Simulation summary

We ran r2SCAN+rVV10 on a shorted Hf0.5Zr0.5O2-based FeCAP (Pca21 phase, (111) orientation) with Pt(111) electrodes (6 cation planes thick, ordered alloy, fcc Pt strained to fit the film, abrupt single-domain model, polarization counted from cubic fluorite, with Si in place of all the outermost cations at its top interface, polarized away from the top interface) (remark: not checked against measurements; an electrode reconstructed; rough, as the potential in the film isn't linear; the film became distorted at an interface; an electrode reconstructed in the reference capacitor) and found that its change in electron barrier height at the top interface relative to the stoichiometric interface is 1.14 eV.

When a shorted parallel-plate capacitor made of (0001)-oriented WZ Al0.67Sc0.33N and (111)-oriented, titanium-terminated TiN electrodes (8 cation planes thick, ordered alloy with zigzag chains of the rarer cation, rock-salt TiN strained to fit the film, single domain, with 1/3 O added for each outermost cation at its top interface, polarized away from the top interface) is calculated with TASK on r2SCAN+rVV10 geometries (remark: not checked against measurements; the electrode is strained by up to 5.6%; an interface reacted; sensitive to spin; carriers spilled into the film in r2SCAN+rVV10, so barriers and fields reflect a pinned band edge, not the interface), the change in electron barrier height at the top interface relative to the stoichiometric interface is -1.08 eV.